Calculated properties

formula & space group & case & theory & mean nearest-neighbor separation [angstrom] & z$_{max}$ − z$_{min}$ of the slab's atomic positions [angstrom] & minimum atomic pair distance r$_{min}$ [angstrom] \\
\hline
YMoN$_3$ & Ama2, #40 & (0 1 0)-oriented surface, 14.4 Å thick layer & HSE06 & 1.931 & 12.70 & 1.765 \\